Computed values

## RbGeBr<sub>2</sub>I in P4/mmm
PBE+D3(BJ) results
remark: doubtful: the gap is so narrow that the bands may be inverted
electron effective mass: 0.05 m_e